Simulation summary

Calculations on the reaction Ti-O + NH3 → Ti-NH2 + H-O of one molecule with one Ti-O bond in TiO<sub>2</sub> with an amorphous structure (at one 1.82 Å bond picked as typical, with the attacked Ti bonded to 5 O, and the leaving O to 2 Ti at an angle of 146° to the bond, before the molecule comes) with r2SCAN+rVV10 (remark: a learned potential made the glass) yield a q<sub>Bader</sub>(attacked Ti) of 2.27 e and a Bader charge of the leaving oxygen of -1.11 e.